Simulation summary

MS1 run on triclinic Zr2Ta3Nb3O12 (space group P1) (remark: doubtful) finished: electron effective mass m* = 2.50 m₀
DFT-PBEsol run on tetragonal MgTaCo2 (space group P4/mmm), +1.6% (001) biaxial strain, out-of-plane dimension fixed (remark: without LO-TO splitting) finished: top zone-centre optical mode = 301 cm-1
DFT-r2SCAN run on trigonal TiRu2MoN4 (space group P3m1) finished: theoretical E_gap = 0.00 eV
rVV10 run on tetragonal PtAg2Cu4 (space group I4/mmm) finished: DOS near E_F (about ±0.2 eV) = 0.333 states/eV per atom
PET-MAD-S 1.6 (machine-learned potential) run on orthorhombic Ca2PdNiZn (space group Imm2), at 5 gigapascals finished: lowest q = 0 optical phonon frequency ν_opt (minus sign if imaginary) = 109.9 cm-1
DFT-r2SCAN run on trigonal KAgPtF6 (space group P312) (remark: doubtful) finished: electron effective mass m* = 4.80 m₀
WC run on tetragonal LuAu4 (space group I4/mmm), using the LaAu4 cell parameters finished: DOS near E_F (about ±0.2 eV) = 0.426 states/eV per atom
DFT-PBEsol run on rhombohedral CsZn2BO3Cl2 (space group R32) finished: incompressibility = 35 GPa